DFT results

Task: estimate the HSE12s result for GeSi4C (space group Cm).
Answer: average volume per atom 17.0 Å3/atom

Task: estimate the HSE result for Cr1 H5 K1 Rb1 (space group Pmmm, orthorhombic) (remark: not the ground state).
Answer: average volume per atom 17.1 Å3/atom

Q: What does optPBE-vdW give for Cu3 V1 (space group Fm-3m, cubic)?
A: The average volume per atom is 12.5 Å3/atom.

Task: estimate the PET-OMat-S (machine-learned potential) result for Au1 Pd2 Sn2 (space group P-3m1, trigonal).
Answer: average volume per atom 20.4 Å3/atom